formula; system; method; remark; result
an As dangling bond (backed by two Ga and one Al) with S in place of the As near the interface of Al2O3 on As-terminated GaAs(001); 1.0 Å into the GaAs from interface 2, the lower As-terminated (001) face of GaAs against Al2O3; HSE; "one site in one model; the carrier is trapped on other atoms nearby; this method missed its lab check"; Fermi level position above the GaAs VBM where the stable charge state changes between +2 and +1 0.11 eV
interstitial H atom near the interface of HfO2 with GaAs(110); 1.7 Å into the amorphous HfO2 from interface 2, the lower (110) face of GaAs against HfO2, bonded to 1 O at charge +1, bonded to 1 Ga + 1 Hf at charge -1; HSE; "one site in one model; its depth differs with its charge; this method missed its lab check"; "Fermi level position above the GaAs VBM where the stable charge state changes between +1 and -1 0.89 eV; trap level (+1/-1) below EC of GaAs 0.36 eV; Fermi level above the amorphous HfO2 VBM at which charge states +1 and -1 have equal formation energy 4.01 eV; conduction band minimum of amorphous HfO2 minus the (+1/-1) charge transition level 1.54 eV"